DFT results

Crystal; Symmetry; Case; Method; Surface energy [J/m²]
ScInO3; R-3, no. 148; (0001)-oriented surface, 4.8 Å thick film; SevenNet-l3i5 (machine-learned potential); 1.09
Pb3SeTe2; I4/mmm; (110) surface, 9.5 Å film; MACE-MPA-0 (machine-learned potential); 0.18